Computed values

r2SCAN gives H at the Σ5 (310)/[001] symmetric tilt GB in body-centred cubic W (ground-state solute position, one solute per 0.79 nm² of boundary) a shortest H-W distance from the solute of 1.95 Å, a Bader charge of the H solute of -0.46 e and a Voronoi volume of the H solute of 10.8 Å³.